Computed values

When gas-phase dissociative attachment (e + AlH(NH3) → H + Al(NH3)⁻, anion made up of weakly associated fragments) is calculated with ωB97M-V//ωB97X-D3(BJ) (remark: not checked against measurements), the Eth (thermochemical, 0 K) is 3.10 eV.
We ran DD-r2SCAN on Ga substituting for Hf in ordered Hf0.5Zr0.5O2 (space group Pc, #7) (overall spin moment 1 μB when the defect charge is -2, 0 μB when it is -3) (remark: one charge is never the lowest (negative U); the same atoms are lower as another defect; a lower electronic state was found; such values missed their lab check) and found that its vertical electron photoionization energy of the defect in charge state -3 is 2.37 eV.
We ran transition-state theory on HSE06-D3(BJ)//r2SCAN+rVV10 on the reaction SiHCl* → SiH* + Cl* (decomposition of an adsorbed fragment; the group's Cl moves to a surface Si atom that is two bonds from its site) bridging the two atoms of one dimer (Si and Si) on Si(001)-(2×1), bare except at the reaction site (2.36 nm² supercell) (remark: r2SCAN+rVV10 missed its lab check on barriers) and found that its log10(k/s⁻¹) at 400 °C is 6.3, its log10(k/s⁻¹) at 600 °C is 7.7, its log10(k/s⁻¹) at 800 °C is 8.6 and its log10(k/s⁻¹) at 1000 °C is 9.2.
When Ir growth on Ir(111) by thermal ALD with alternating pulses of Ir(C2H4)2(acac) and N2O (doses: 10 Pa for 2 s then 100 Pa for 10 s, with 5 s purges, acac: acetylacetonate) is calculated with a mean-field microkinetic model on RPBE//rev-vdW-DF2 (worse than guessing on published processes) (remark: this model missed its lab check; depends on steps whose barriers are unknown; the model has no sink for the precursor's carbon, so any that stays limits growth; etching; that may be false, as this functional puts deposition too far uphill; etching may be this functional's error), the net growth per cycle (GPC) of Ir at 400 °C is -0.83 atoms/nm².
We ran HSE06 (partly with r2SCAN force constants) + T-matrix and Boltzmann transport on Sn substituting for C in 4H-SiC (polytype 4H, h site of the C sublattice, defect charge +1, spin moment 1 μB, 1×10²⁰ defects per cm³, excluding scattering by free carriers) (remark: the same calculation in r2SCAN missed its lab check on dopants that give free carriers; the defect's scattering is probably a little low; leaves out scattering by the defect's spin or reorientation; rough, as its electronic state depends on the k-points) and found that its average inverse phonon lifetime due to defects at 2 THz is 3.9 ns⁻¹, its average inverse phonon lifetime due to defects at 3 THz is 99 ns⁻¹, its average inverse phonon lifetime due to defects at 4 THz is 550 ns⁻¹, its average inverse phonon lifetime due to defects at 6 THz is 170 ns⁻¹, its average inverse phonon lifetime due to defects at 8 THz is 200 ns⁻¹ and its average inverse phonon lifetime due to defects at 12 THz is 140 ns⁻¹.
When an O atom (neighbours Zn at 1.94 Å (which has 4 O), Zn at 1.97 Å (4 O), In at 2.29 Å (5 O), In at 2.47 Å (6 O); 1.57 Å from the defect) at an O vacancy holding one H (charge -1; as H on metal; the missing O was bonded to 2 In and 2 Zn; nearest metals Zn at 1.8 Å, In at 2.0 Å, In at 2.3 Å, Zn at 2.4 Å and Zn at 3.3 Å) in amorphous indium zinc oxide with an atomic In:Zn ratio of 1:3 is calculated with LAK on r2SCAN geometries (remark: such values missed their lab check; a learned potential made the glass; it may ionize in a larger cell; metals trap two of the electrons, and in HSE06 such forms are almost never as stable as charge +1), the ¹⁷O C_Q is 1.65 MHz and the electric-field-gradient (EFG) asymmetry η is 0.74.
When the gas-phase dissociative electron attachment e⁻ + W(CF3)Cl5 → WCl5⁻ + CF3 is calculated with PBE0-D3(BJ)//ωB97X-D3(BJ) (remark: not checked against measurements), the Eth (thermochemical, 0 K) is -2.51 eV.
We ran DFT (r2SCAN) on a Ga atom (bonded to 4 O; 3.11 Å from the defect) at interstitial H (charge -1; as H on metal; nearest metals Zn at 1.6 Å, Ga at 2.6 Å, Zn at 2.6 Å, Zn at 3.0 Å and Ga at 3.1 Å) in amorphous Ga-Zn oxide (Ga:Zn = 1:1) (remark: such values missed their lab check; a learned potential made the glass; usually not the lowest form at this charge; the sign means little, as η is near 1) and found that its C_Q(⁷¹Ga) is 19.6 MHz and its electric-field-gradient (EFG) asymmetry η is 0.90.
When Hf on In's site next to a vacancy of Ga in InGaZnO4 (space group P2/m) (Ga and Zn ordered in rows, charge -2, on the In site with 6 O at 2.15 to 2.21 Å) is calculated with DFT (r2SCAN) (remark: such values missed their lab check), the initial-state O 1s core-level binding energy shift relative to the pristine crystal for an atom 1.3 Å from the defect center is -1.38 eV, the initial-state O 1s core-level binding energy shift relative to the pristine crystal for an atom 1.5 Å from the defect center is -1.40 eV, the initial-state O 1s core-level binding energy shift relative to the pristine crystal for an atom 2.7 Å from the defect center is -0.62 eV, the initial-state O 1s core-level binding energy shift relative to the pristine crystal for an atom 2.8 Å from the defect center is -0.60 eV, the initial-state O 1s core-level binding energy shift relative to the pristine crystal for an atom 3.1 Å from the defect center is -0.74 eV and the initial-state O 1s core-level binding-energy shift relative to the perfect crystal, averaged over 2 atoms 3.2 Å from the defect center is -1.85 eV.
We ran B2GP-PLYP-D3(BJ)//ωB97X-D3(BJ) on the NH2⁺ + MoF2 + 2e⁻ fragmentation channel of gas-phase MoF2(NH2) under electron impact (remark: not checked against measurements) and found that its Eth (thermochemical, 0 K) is 14.86 eV.
We ran DFT (r2SCAN) on Bi-substituted Si3Ge (P-4m2, 4.17% of the Si sublattice, dopant concentration 1.5×10²¹ cm⁻³) (ordered alloy, periodic array of neutral dopants, site beside 2 Si and 2 Ge, at the undoped r2SCAN lattice, site symmetry mm2) (remark: the same calculation in HSE06 missed its lab check; another form is close in energy, and other methods may prefer it) and found that its SOC-induced change in the optical effective mass (undoped host, rigid-band approximation, same electron concentration) is 0.0 %.
When the gas-phase dissociation IrO2Cl2⁺ → IrO2Cl + Cl⁺ is calculated with ωB97M-V//ωB97X-D3(BJ) (remark: not checked against measurements; unsure, as CCSD(T) disagrees), the D(0 K) is 4.23 eV.
We ran B2GP-PLYP-D3(BJ)//ωB97X-D3(BJ) on gaseous SnF4(OMe2) (name: (dimethyl ether)tetrafluorotin) (remark: not checked against measurements) and found that its VIE is 12.15 eV, its AIE (cation is a loosely bound fragment complex) is 10.49 eV, its vertical electron affinity (VEA) is 0.42 eV, its EA (adiabatic, anion made up of loosely associated fragments) is 1.78 eV and its VDE of the anion (dissociated into weakly bound fragments) is 4.24 eV.
When gaseous TaCl4(NSi2H6) (name: tetrachloro(disilylamido)tantalum) is calculated with ωB97X-D3(BJ), the Ta Hirshfeld charge is 0.66 e, the lowest Cl Hirshfeld atomic charge is -0.15 e, the most positive Hirshfeld charge on a single Cl atom is -0.14 e and the Hirshfeld charge on the disilylamido ligand is -0.08 e.
When the perovskite modification of NaTaO3 (pseudomorphic (001) layer, in-plane strain εxx = εyy = +1%, P21/m, pseudocubic axes b ≥ a, one domain, constant-strain conditions at 0 K) is calculated with DFT (LDA) (remark: the same calculation in r2SCAN+rVV10 missed its lab check; the soft mode is very sensitive to the pseudopotentials), the lowest principal static dielectric constant is 84.2, the second-largest principal static dielectric constant is 215 and the maximum principal static relative permittivity is 280.
When Rh3CaB2 (space group P6/mmm, #191) (geometry optimized at the r²SCAN level) is calculated with r2SCAN + spin-orbit coupling, the G/A (ballistic) across (0001) is 0.398 ×10¹⁵ S/m², the G/A (ballistic) across (10-10) is 0.276 ×10¹⁵ S/m², the G/A (ballistic) across (11-20) is 0.288 ×10¹⁵ S/m² and the G/A (ballistic) across (10-11) is 0.370 ×10¹⁵ S/m².
When Mg substituting for In in cubic InP (space group F-43m, #216) (in the q = -1 charge state) is calculated with DFT (r2SCAN), the avg. Bader charge (4 P sites, 2.5 Å from defect center) is -1.05 e and the avg. Bader charge (11 In sites, 4.1 Å from defect center) is 0.82 e.
We ran PBE0-D3(BJ)//ωB97X-D3(BJ) on the gas-phase DI channel e⁻ + PClBr2 → 2e⁻ + PBr2⁺ + Cl (remark: not checked against measurements) and found that its Eth (thermochemical, 0 K) is 11.67 eV.
When the gas-phase dissociation SbH2(SiMe3) → SbH(SiMe3) + H is calculated with CCSD(T)//ωB97X-D3(BJ) (remark: not checked against measurements), the ΔE_diss(0 K) is 2.77 eV.
We ran DFT (PBEsol) on MoSi2 (space group I4/mmm, #139) (C11b phase, tensile loading in the [001] direction with the other stresses relaxed, hydrostatic pressure fixed at 4 GPa, stress and strain measured from the hydrostatically loaded state) and found that its true tensile stress σ at ε = 1% is 5.00 GPa, its true tensile stress σ at ε = 2.5% is 11.7 GPa, its true tensile stress σ at ε = 5% is 20.9 GPa, its true tensile stress σ at ε = 7.5% is 27.6 GPa and its true tensile stress σ at ε = 10% is 32.5 GPa.
We ran HSE06-D3(BJ)//r2SCAN+rVV10 on the etch step (*NH)2(*O)Si(OH) + HF(g) → (*NH)(*O)SiF(OH) + *NH2 (HF breaking the Si-N back bond, with a neighbouring group of the surface as the proton's relay) on amorphous Si2N2O with 1.7 NH2, 3.4 OH and 3.4 NH per nm² (at the Si that starts bonded to O at 1.62, O at 1.66, N at 1.70 and N at 1.73 Å, whose 1.70 Å bond breaks, 1.18 nm² cell) (remark: not checked against measurements; one patch of a glass that a learned potential made; one site of one small amorphous model; the surface is metastable, as it has a lower form) and found that its ΔE_ads prior to reaction (< 0 when bound) is -0.82 eV and its product energy relative to the separated reactants at the best site found is -1.10 eV.
We ran DFT (r2SCAN) on the tetragonal P42/nmc phase of Hf0.5Zr0.5O2 with La (12.5% of cation sites) and Ce (6.25% of cation sites), charge-balanced by vacancies on 3.12% of the O sublattice (stress-free, Hf13Zr13La4Ce2O62 SQS supercell, one configuration) (remark: the same calculation in r2SCAN+rVV10 missed its lab check; the tetragonal cell is distorted, and is tetragonal only on average) and found that its mean static dielectric constant at fixed strain is 32.1, its minimum principal static dielectric constant (clamped, constant strain) is 26.0, its second-largest principal static permittivity at constant strain is 34.6 and its highest principal static k value at fixed strain is 35.7.
When the asymmetric Σ9 (771)/(-5-57) grain boundary with tilt axis [1-10] in face-centered cubic aluminum is calculated with RPBE (remark: the same calculation in r2SCAN missed its lab check), the excess energy of the grain boundary per unit area is 0.446 J/m2.
We ran ωB97M-V/SMD//B3LYP-D4 on the aqueous cleavage of the Si-N bond of Si(NHSiH3)(NH2)2-NHSiH3 (a cluster model of silicon nitride) by water (3 further explicit waters, in pure water, associative path) (remark: this method missed its lab check) and found that its Gibbs free energy of association of the separated reactants into the reactant complex at 25 °C is 15.1 kJ mol⁻¹, its free energy of the Si–O bond-forming transition state TS1 relative to the isolated reactants at 25 °C is 81.6 kJ mol⁻¹, its Gibbs energy change from the separated reactants to the first intermediate (adduct) at 25 °C is -4.0 kJ mol⁻¹, its G_rel of the 2nd TS (H transfer, 25 °C, reference: reactants at infinite separation) is 42.5 kJ mol⁻¹, its Gibbs free energy of the second intermediate (adduct) relative to the separated reactants at 25 °C is 36.1 kJ mol⁻¹ and its G_rel of the 3rd intermediate (adduct, T = 25 °C, zero at isolated reactants) is 18.1 kJ mol⁻¹.
When H3O⁺-assisted Si–C bond cleavage by HF in the low-k organosilicate cluster model Si(OH)3-CH3 in aqueous solution (associative mechanism, 3 additional explicit waters, preformed etchant complex at 1 mol/L) is calculated with B3LYP-D4/C-PCM (remark: this method missed its lab check), the G(top) − G(bottom) at 25 °C for the two points that set the ωB97M-V barrier is 172.6 kJ mol⁻¹.
We ran r2SCAN with HSE06 band edges + a polaron self-interaction correction on interstitial Cl in YAG (Y3Al5O12) (space group Ia-3d) (remark: a lower state may be missing; a charge may not be stable; the host's gap may be too narrow; the guest may have taken a host atom's site) and found that its transition level ε(0/-1) measured from the VBM is 3.06 eV and its transition level ε(0/-1) measured down from the CBM is 3.19 eV.
When WHF3⁻ formation by electron attachment to gas-phase WHF4 with loss of a neutral fluorine atom is calculated with CCSD(T)//ωB97X-D3(BJ) (remark: not checked against measurements; a ground state's spin is unsure), the Eth (thermochemical, 0 K) is 3.34 eV.
We ran DFT (r2SCAN) on an O atom (bonded to 3 Ga; 3.11 Å from the defect) at interstitial H (charge +1; as a hydroxyl; nearest metals Ga at 2.4 Å, Ga at 2.5 Å, Ga at 2.6 Å, Ga at 2.6 Å and Ga at 2.7 Å) in glassy Ga2O3 (remark: such values missed their lab check; a learned potential made the glass) and found that its ¹⁷O C_Q is 6.95 MHz and its electric-field-gradient (EFG) asymmetry η is 0.26.
We ran transition-state theory with Eckart tunneling on ωB97M-V//ωB97X-D3(BJ) on the gas-phase formation of BBr2Cl and AlBrCl2 from BBr3 and AlCl3 via ligand exchange (remark: not checked against measurements; overstated, as the saddle lies below the reactants) and found that its log10 k at 100 °C (high-pressure limit, k in cm³ molecule⁻¹ s⁻¹) is -11.6, its log10 k at 200 °C (high-pressure limit, k in cm³ molecule⁻¹ s⁻¹) is -12.3, its log10 k at 300 °C (high-pressure limit, k in cm³ molecule⁻¹ s⁻¹) is -12.7 and its log10 k at 400 °C (high-pressure limit, k in cm³ molecule⁻¹ s⁻¹) is -13.0.
We ran DFT (r2SCAN) on H at an interstitial site next to an O self-interstitial in alpha-Al2O3 (C1 geometry, q = -1) and found that its H–O bond length at the defect (80-site supercell, single k-point) is 0.999 Å, its d(H···O) to the closest acceptor faced by the defect H (80-site supercell, 1 k-point) is 1.366 Å, its ⟨d(O–Al)⟩ (defect O, 3 neighbors, 80-site cell, 1 k-point) is 1.863 Å and its net μ_spin is 0 μB.
When an O atom (bonded to 1 In and 2 Ga at 1.84 to 2.16 Å) in a-In–Ga–Zn–O with cation ratio In:Ga:Zn = 1:3:2 (no defects, quench #4) is calculated with r2SCAN with semicore states (remark: such values missed their lab check; a learned potential made the glass), the ¹⁷O C_Q is 5.44 MHz.
We ran G0W0 from r2SCAN + r2SCAN+rVV10 relaxation energies on Si at an interstitial site in As2Se3 (space group C2/m, #12) (remark: a lower state may be missing; a charge may not be stable; not converged with the cell's size; not checked against measurements) and found that its transition level ε(+2/+1) measured from the VBM is 0.88 eV.